First-principles data

Task: estimate the transition-state theory on HSE06-D3(BJ)//r²SCAN+rVV10 result for the reaction O-H* + Hf(NO3)4 → O-Hf(NO3)3* + HNO3 at a full inhibitor layer of (dimethylamino)trimethylsilane (bound by SiMe3(NMe2) + H* → SiC3H9* + C2H7N; 2.5 per nm²) on amorphous HfO2 with 6.7 OH per nm² (1.19 nm² cell, gas at 10 Pa) (remark: not checked against measurements; from a constrained structure, not a true saddle; one patch of a glass that a learned potential made; with estimated vibrations).
Answer: log10(net TOF / s⁻¹) at 150 °C, without competing reactions -11.0, log10(net TOF / s⁻¹) at 250 °C, without competing reactions -9.6 and log10(net TOF / s⁻¹) at 350 °C, without competing reactions -8.7